First-principles data

[HSE06] Y₂AgTe in Cmcm: volumetric mass density = 6.30 g/cm3, ΔE vs. competing phases = 21 meV atom⁻¹
[r2SCAN] Sr₄MoO₆ in R-3c: volumetric mass density = 5.42 g/cm3, ΔE vs. competing phases = 49 meV atom⁻¹, E_coh per atom = 5.49 eV/atom
[r2SCAN] Cu₃BSe₄ in I-42m: volumetric mass density = 5.79 g/cm3, ΔE vs. competing phases = -12 meV atom⁻¹, E_coh per atom = 3.72 eV/atom, DOS at E_F = 0.58 per eV per atom
[r2SCAN] SrCa₅O₆ in C2/m: volumetric mass density = 3.71 g/cm3, ΔE vs. competing phases = 19 meV atom⁻¹, E_coh per atom = 5.59 eV/atom
[r²SCAN+rVV10] Au₃TiTe₄ in P-43m: volumetric mass density = 8.23 g/cm3, ΔE vs. competing phases = 57 meV atom⁻¹, E_coh per atom = 3.55 eV/atom, DOS at E_F = 0.62 per eV per atom
[r2SCAN] BaZr4S8 in R-3m: volumetric mass density = 3.57 g/cm3, ΔE vs. competing phases = -4 meV atom⁻¹, E_coh per atom = 5.69 eV/atom, DOS at E_F = 0.38 per eV per atom
[r²SCAN+rVV10] RhAuBi4 in P4/mmm: volumetric mass density = 11.93 g/cm3, E_coh per atom = 3.39 eV/atom, DOS at E_F = 0.33 per eV per atom
[r²SCAN+rVV10] K3Ta7O19 in P63/m: volumetric mass density = 7.86 g/cm3, E_coh per atom = 6.79 eV/atom
[r2SCAN] TaSb₃O₈ in Pc: volumetric mass density = 7.00 g/cm3, ΔE vs. competing phases = -1 meV atom⁻¹, E_coh per atom = 5.15 eV/atom
[r²SCAN+rVV10] TlY₅Se₄ in I4/m: volumetric mass density = 6.41 g/cm3, ΔE vs. competing phases = 1 meV atom⁻¹, E_coh per atom = 5.24 eV/atom, DOS at E_F = 0.33 per eV per atom
[r2SCAN] TbMg in Pm-3m: volumetric mass density = 5.53 g/cm3, ΔE vs. competing phases = -21 meV atom⁻¹, DOS at E_F = 1.31 per eV per atom
[r²SCAN+D4] ZrCl in R-3m: volumetric mass density = 4.57 g/cm3, ΔE vs. competing phases = -60 meV atom⁻¹, DOS at E_F = 0.22 per eV per atom
[r2SCAN] LuPtAu₂ in Pmmn: volumetric mass density = 17.39 g/cm3, ΔE vs. competing phases = 30 meV atom⁻¹, E_coh per atom = 5.02 eV/atom, DOS at E_F = 0.29 per eV per atom
[HSE06+D3] AuSb₄Te₇ in P-3m1: volumetric mass density = 7.58 g/cm3, ΔE vs. competing phases = 20 meV atom⁻¹
[r2SCAN] CaMgTl in P-62m: volumetric mass density = 5.51 g/cm3, ΔE vs. competing phases = -33 meV atom⁻¹, E_coh per atom = 2.35 eV/atom, DOS at E_F = 0.47 per eV per atom
[r2SCAN] Zn₃Al₂S₆ in C2: volumetric mass density = 3.28 g/cm3, ΔE vs. competing phases = 24 meV atom⁻¹, E_coh per atom = 3.77 eV/atom
[r2SCAN] α-SrCr₂O₄: volumetric mass density = 4.85 g/cm3, ΔE vs. competing phases = -59 meV atom⁻¹, E_coh per atom = 5.55 eV/atom
[r2SCAN] TiCd in P4/nmm: volumetric mass density = 7.08 g/cm3, ΔE vs. competing phases = -8 meV atom⁻¹, E_coh per atom = 2.95 eV/atom, DOS at E_F = 0.58 per eV per atom
[r2SCAN] Ag2FeSnS4 in I-42m: volumetric mass density = 4.71 g/cm3, ΔE vs. competing phases = 26 meV atom⁻¹, E_coh per atom = 3.57 eV/atom [measured: density = 4.77 g/cm³ (hocartite, tetragonal)]
[r²SCAN+rVV10] ZnBe₂Se₃ in Cc: volumetric mass density = 4.74 g/cm3, ΔE vs. competing phases = 12 meV atom⁻¹, E_coh per atom = 3.82 eV/atom
[r2SCAN] Pd₂Al₁₃ in I4/m: volumetric mass density = 3.75 g/cm3, ΔE vs. competing phases = 133 meV atom⁻¹, E_coh per atom = 3.80 eV/atom, DOS at E_F = 0.33 per eV per atom
[r²SCAN+rVV10] CoTiO3 in R-3: volumetric mass density = 5.09 g/cm3, ΔE vs. competing phases = 1 meV atom⁻¹, E_coh per atom = 6.19 eV/atom [measured: density = 4.986 g/cm³ (X-ray)]
[r2SCAN] Ba3SrZn2W2O12 in R3m: volumetric mass density = 7.49 g/cm3, ΔE vs. competing phases = 6 meV atom⁻¹, E_coh per atom = 5.74 eV/atom
[r²SCAN+rVV10] Ga₂Te₂Se in Cc: volumetric mass density = 5.36 g/cm3, ΔE vs. competing phases = 9 meV atom⁻¹, E_coh per atom = 3.24 eV/atom
[r²SCAN+rVV10] PtInGe in F-43m: volumetric mass density = 10.64 g/cm3, ΔE vs. competing phases = 58 meV atom⁻¹, E_coh per atom = 4.66 eV/atom, DOS at E_F = 0.32 per eV per atom
[r2SCAN] YPdAl in Pnma: volumetric mass density = 6.21 g/cm3, ΔE vs. competing phases = -48 meV atom⁻¹, E_coh per atom = 4.85 eV/atom, DOS at E_F = 0.44 per eV per atom
[LDA] orthoenstatite-type MgGeO₃: volumetric mass density = 4.41 g/cm3, ΔE vs. competing phases = 42 meV atom⁻¹ [measured: MgGeO3 (ilmenite, R-3): density = 4.97 g/cm³]
[r2SCAN] Cu₆Zn₂Ge in Cmcm: volumetric mass density = 8.76 g/cm3, ΔE vs. competing phases = 36 meV atom⁻¹, E_coh per atom = 3.39 eV/atom, DOS at E_F = 0.28 per eV per atom
[r2SCAN] HgCdO₂ in C2/m: volumetric mass density = 8.89 g/cm3, ΔE vs. competing phases = -17 meV atom⁻¹, E_coh per atom = 2.66 eV/atom
[PBEsol] BaSrNbSiO₆ in F-43m: volumetric mass density = 6.30 g/cm3, ΔE vs. competing phases = 177 meV atom⁻¹, DOS at E_F = 0.36 per eV per atom
[HSE06] La₅NiI₅ in C2/m: volumetric mass density = 6.03 g/cm3, ΔE vs. competing phases = 24 meV atom⁻¹
[r²SCAN+rVV10] Zr₃ZnO in Cmcm: volumetric mass density = 7.02 g/cm3, ΔE vs. competing phases = -12 meV atom⁻¹, E_coh per atom = 5.86 eV/atom, DOS at E_F = 0.63 per eV per atom